DFT results

compound & space group & case & method & remark & result \\
\hline
perovskite polymorph of SrSnO$_3$ & - & biaxially strained (111) film, ε = 0%, Pnma structure & DFT-PBEsol & not checked against measurements & min. optical phonon freq. at Γ (20 atoms/cell, no NAC) 94 cm-1; highest Γ-point optical phonon frequency (20-atom cell, without LO-TO splitting) 711 cm-1 \\
gas-phase reaction Zn(C2H5)(dmap) → Zn(C2H5)(CH3) + CH3N(CH3)CH2CHO & - & dmap: 1-dimethylamino-2-propoxide & r²SCAN-D4//PBE0-D3(BJ) & the same calculation in ωB97M-V missed its lab check on main-group barriers & enthalpy of activation at 298 K for a single step 182.6 kJ mol⁻¹ \\
Zn(C2H5)2 on bare Ta(110) & - & coverage 0.81 per nm², reacted: split into ZnC2H5 (on Ta) and C2H5 (on Ta), 1 Zn-C bond opened & vdW-DF2 & the same calculation in r2SCAN+rVV10 missed its lab check; other products may be lower & reactive adsorption energy E$_{ads}$ vs. gas-phase adsorbate (more negative = stronger binding) -1.75 eV \\
gas-phase reaction V(NEtMe)4 + H2O → V(NEtMe)3(OH) + HNEtMe & - & - & transition-state theory on ωB97M-V//PBE0-D3(BJ) & not checked against measurements; the barrier from the reactants' complex may be much higher & log10 of the pseudo-first-order rate constant in s⁻¹ at 100 Pa of co-reactant and 200 °C -1.0; log10 of the pseudo-first-order rate constant in s⁻¹ at 100 Pa of co-reactant and 300 °C -0.6; log10 of the pseudo-first-order rate constant in s⁻¹ at 100 Pa of co-reactant and 400 °C -0.3 \\
decomposition step of surface-bound cyclic CH$_2$CH$_2$CH$_2$CH$_2$CHCH to cyclic CH$_2$CH$_2$CH$_2$CHCHCH plus adsorbed H on Ru(10$\bar{1}$5) & - & - & r²SCAN+rVV10//rev-vdW-DF2 & not checked against measurements & energy of reaction with all species adsorbed separately -0.71 eV \\
gaseous OsOCl2⁻ & - & doublet, anion of: dichlorooxoosmium & B2GP-PLYP-D3(BJ)//ωB97X-D3(BJ) & - & electronic energy difference E(quartet) − E(doublet) 0.46 eV \\
wurtzite Al$_{0.75}$Sc$_{0.25}$N doped with 8.33% In on the cation sites & - & fully relaxed, single Al$_{32}$Sc$_{12}$In$_4$N$_{48}$ SQS & DFT-PBEsol & - & static k value perpendicular to the c-axis at fixed strain 9.91; static dielectric constant parallel to c at constant strain, ε$_∥$^S 12.87 \\
otherwise H-covered Si(001)-2×1 with unrebonded SB steps & - & reaction SiH3CH3(g) → SiH2CH3* + H* (dissociative adsorption) at two neighbouring atoms of a step's edge (bare Si and bare Si), 4.73 nm² cell & HSE06-D3(BJ)//r²SCAN+rVV10 & r2SCAN+rVV10 missed its lab check on barriers; a spin crossing wasn't calculated & E$_a$ (relative to the adsorbed state) 0.18 eV; apparent activation energy (TS relative to the separated reactants) -0.27 eV; reverse barrier 2.29 eV; overall reaction barrier, maximum energy rise from any state to a subsequent state 0.18 eV \\
GaN (gallium mononitride) & - & Pt$_{\mathrm{Ga}}$ center, total magnetic moment 1 μB for q = +2 and 2 μB for q = +1 & DD-r²SCAN & - & generalised configuration coordinate offset ΔQ between the +2 and +1 charge states 2.07 amu^½ Å; largest shift in atomic position between the relaxed +2 and +1 charge states 0.13 Å \\
perovskite-phase SrHfO$_3$ with Ta occupying 1 of the Hf sites and N occupying 1 of the O sites in 8 formula units & - & lowest-energy configuration found, zero stress, space group P1, pseudocubic axes with a ≤ b ≤ c & PBEsol on r²SCAN+rVV10 geometries & this method missed its lab check & optical dielectric constant along the a axis 4.56; electronic dielectric constant ε$_∞$ along b 4.59; high-frequency relative permittivity parallel to the c axis 4.77 \\
excess Mo atom dissolved in fluorosilicate glass (SiOF) at 7% F & - & charge state +1, averaged over cells & r²SCAN+rVV10 on r²SCAN geometries & not checked against measurements; the glass is a bond-switching model & migration energy barrier to a distance of 10 Å, referenced to the lowest site 0.66 eV \\
SiF2 adsorbed on bare α-Al2O3(0001) & - & coverage 0.73 per nm², reacted: split into Si (on O) and 2 × F (on Al), 2 Si-F bonds opened & ωB97M-V//r²SCAN+rVV10 & not checked against measurements; other products may be lower & reactive adsorption energy E$_{ads}$ vs. gas-phase adsorbate (more negative = stronger binding) -3.61 eV \\
monoclinic gallium sesquioxide & - & Cr$_{\mathrm{Ga}}$ center, Ga site with O coordination number 4 and average bond distance 1.84 Å, supercell moment 0 μB for charge +3, 1 μB for charge +2 & HISS & the host also self-traps holes; such barriers missed their lab check, and real ones can be far lower & classical thermal barrier for hole capture from the 1D configuration-coordinate model, starting charge state +2 0.11 eV; Marcus barrier for valence-band hole capture by the +2 charge state 0.11 eV \\
the product complex of the gas-phase abstraction TaI5 + H → TaI4 + HI & - & doublet & ωB97M-V//ωB97X-D3(BJ) & not checked against measurements; strong spin-orbit coupling is left out & relative enthalpy at 298 K (vs. separated reactants) -143.5 kJ mol⁻¹ \\
reaction Ti(CH$_3$)F$_3$* → TiF$_3$* + CH$_3$* on Al-terminated γ-TiAl(110) & - & - & rev-vdW-DF2 & - & Ti-C separation at the saddle point for the dissociating bond 3.64 Å; ν$_{imag}$ of the transition state (magnitude, slab frozen) 49 cm-1; net Bader charge of the adsorbate at the transition state -2.25 e; zero-point energy contribution to the forward activation barrier -0.05 eV \\
the reactant complex of the gas-phase ligand exchange IrF6 + TiCl4 → IrClF5 + TiCl3F & - & quartet & r²SCAN-D4//ωB97X-D3(BJ) & not checked against measurements; strong spin-orbit coupling is left out & relative enthalpy at 298 K (vs. separated reactants) 20.7 kJ mol⁻¹ \\
ZrO$_2$ in the monoclinic P21/c phase with cation-site fractions of 6.25% Gd and 6.25% Sc and a compensating O-site vacancy fraction of 3.12% & - & fully relaxed, single Zr$_{28}$Gd$_2$Sc$_2$O$_{62}$ SQS & DFT-PBEsol & - & mean static dielectric constant at fixed strain 20.1; lowest principal low-frequency permittivity at constant strain, electronic plus ionic 17.4; intermediate principal low-frequency dielectric constant at constant strain, ionic plus electronic 20.6; greatest principal value of the static relative permittivity tensor at zero strain change 22.4 \\
complex of Mo_W and a nearby H adatom in unsupported monolayer 2H-WS$_2$ & - & - & rev-vdW-DF2 & - & lowest-energy charge state for a mid-gap Fermi level 0.00 e \\
zinc-blende Si$_{0.5}$Ge$_{0.5}$ & F$\bar{4}$3m & (P$_{\mathrm{Si}}$–H$_{\mathrm{i}}$) defect complex, an ordered alloy, charge +1, spin 1/2, about C3v symmetry, nucleus: Si with 4 Ge at 2.38 to 2.40 Å, 6.57 Å from the atom with the most spin, mean of 3 alike & DFT-HSE06 & this charge is never the stable one; rough, as it's sensitive to the k-mesh; the isotropic part lacks core polarization & isotropic part of the ²⁹Si hyperfine tensor -10.5 MHz; anisotropic part b of the silicon-29 hyperfine interaction (where A∥ = a + 2b) 0.31 MHz \\
zinc-blende ZnS & F-43m & Sb on S's site, with the pure elements as reservoirs & DFT-HSE06 & not checked against measurements & defect formation energy at mid-gap 3.62 eV; defect charge state q (E$_F$ at midgap) -1 e; defect formation energy at the valence band maximum (q = +3) 2.43 eV; defect formation energy at the valence band maximum (q = +2) 2.65 eV; defect formation energy at the valence band maximum (q = +1) 2.89 eV; defect formation energy at the valence band maximum (q = 0) 3.78 eV \\
In-Zn-O in the amorphous phase (In:Zn at. ratio 1:3) & - & In atom (bonded to 5 O; 3.81 Å from the defect) at interstitial H (charge +1; as a hydroxyl; nearest metals Zn at 2.5 Å, In at 2.6 Å, Zn at 2.6 Å, Zn at 2.6 Å and Zn at 2.6 Å) & LAK on r²SCAN geometries & such values missed their lab check, which had only other elements; a learned potential made the glass & ¹¹⁵In NMR quadrupolar coupling parameter C_Q 122 MHz \\
monoclinic HfO2 & P21/c & F on O's site next to a vacancy of O, charge +1, on the O site with 4 Hf at 2.14 to 2.25 Å and the O site with 3 Hf at 2.04 to 2.14 Å, atom: F with 3 Hf at 2.15 to 2.28 Å and 6 O at 2.48 to 2.77 Å, part of the defect & HSE06 ΔSCF on r²SCAN geometries & such values missed their lab check, which had only other elements & F 1s XPS chemical shift vs. F on the O site (q = +1) -0.10 eV \\
bare Cu(111) & - & ordered monolayer of the sulfonic acid C18H38O3S (R-SO3H → RSO3* + ½ H2, R = octadecyl), 4.55 molecules per nm², 1 per cell & rev-vdW-DF2 & this kind of calculation missed its lab check & adlayer thickness from the outermost atom of the uncoated surface to that of the adsorbates, disregarding hydrogen 20.9 Å \\
tetragonal (P42/nmc) ZrO$_2$ doped with Mo on 6.25% of the cation sites and charge-compensating vacancies on 3.12% of the cation sites & - & fully relaxed, single Zr$_{29}$Mo$_2$O$_{64}$ SQS & r²SCAN+rVV10 & - & volume per cation 33.75 Å3 \\
Ge & Fd-3m & Ge vacancy at the perfect screw dislocation, Burgers vector 1/2⟨110⟩, line along ⟨110⟩, core structure: glide set, reconstructed with a double period, one defect per 16.1 Å of line & HSE06 on r²SCAN geometries & the same calculation in r2SCAN missed its lab check in Si; an electronic state is unsure; the clean core has a lower form & binding energy to the dislocation (positive = attractive) at a Fermi level 0.17 eV above the VBM 2.07 eV; binding energy to the dislocation (positive = attractive) at a Fermi level 0.42 eV above the VBM 1.80 eV \\
4H-SiC(0001), with one H on each top Si atom & - & reaction Si-H* + HfCl4 → Si-HfCl3* + HCl (ligand exchange on a hydrogen-ended surface), 0.98 nm² cell & ωB97M-V//r²SCAN+rVV10 & not checked against measurements; on the hexagonally stacked one of this polytype's two terraces & adsorption energy before reaction, E(adsorbed) − E(separated) -0.40 eV; energy of the separated products relative to the separated reactants 2.09 eV; energy of reaction from isolated reactants to adsorbed products, before any product desorbs 1.88 eV; desorption energy of the gaseous product 0.21 eV \\
P-for-Ti substitution in amorphous TiN & - & mean value over the sites sampled & PBEsol on r²SCAN geometries & not checked against measurements; a learned potential made the glass; some hops don't start from their lowest state; sites were chosen for an easy hop of the host's atom & activation barrier for a jump into an adjacent vacant Ti site 0.88 eV \\
gaseous ScI & - & - & PBE0-D3(BJ) & a ground state's spin is unsure & triplet energy relative to the singlet state -14.1 kJ mol⁻¹ \\
hafnon (hafnium(IV) silicate) & - & V$_{\mathrm{O}}$ center, total magnetic moment 0 μB for q = 0 and 1 μB for q = -1 & DFT-HSE06 & one charge is never the lowest (negative U); such values missed their lab check & energy released on relaxing charge state 0 from the equilibrium geometry of charge state -1 to its own 1.64 eV; Huang–Rhys factor in charge state 0, starting from the geometry of charge state -1 66; energy of the effective phonon mode at charge 0, 1D configuration coordinate for the 0/-1 transition 21 meV; energy released on relaxing charge state -1 from the equilibrium geometry of charge state 0 to its own 0.91 eV; Huang–Rhys factor in charge state -1, starting from the geometry of charge state 0 37; energy of the effective phonon mode at charge -1, 1D configuration coordinate for the 0/-1 transition 18 meV \\
gas-phase dissociative ionization e⁻ + SiH3(nPr) → SiH3⁺ + nPr + 2 e⁻ & - & - & ωB97M-V//ωB97X-D3(BJ) & not checked against measurements & thermodynamic energy threshold E$_{thr}$ at 0 K 11.61 eV \\
interstitial H near the interface of SiO2 on the polar faces of 4H-SiC & - & 1.1 Å into the amorphous SiO2 from interface 2, the C face, (000-1), of 4H-SiC against SiO2, bonded to 1 O at charge +1, bonded to 1 O at charge -1, Fermi level at the VBM of 4H-SiC, against H2 molecules & DFT-HSE06 & one site in one model; probably a metastable form; not checked against measurements & formation energy of the defect with charge q = 0 1.68 eV \\
an isolated pair of neutral Ru and Re atoms & - & lowest electronic state found, head-on collision, by centre-of-mass energy & scalar-relativistic MP2 & not checked against measurements; lacks spin-orbit coupling, which matters here; less sure, as one determinant describes the pair poorly; far from CCSD(T), as second order isn't enough & minimum internuclear distance at a collision energy of 1 eV 1.649 Å; minimum internuclear distance at a collision energy of 3 eV 1.608 Å \\